Crystal & Space group & Theory & Result \\
\hline
rhombohedral CaCd$_4$Cl$_{10}$ & R$\bar{3}$m & r2SCAN+rVV10 & energy gain upon hole self-trapping 0.49 eV; STH level depth 1.92 eV; activation energy for hole hopping 0.09 eV \\
monoclinic AlHF$_2$ & Cc & r2SCAN+rVV10 & energy gain upon hole self-trapping 1.35 eV; STH level depth 4.25 eV \\